Within PBEsol, HfAu2Ga in P4/mmm is found to have a lowest optical phonon at the zone centre (negative if imaginary) of 48.72 cm⁻¹.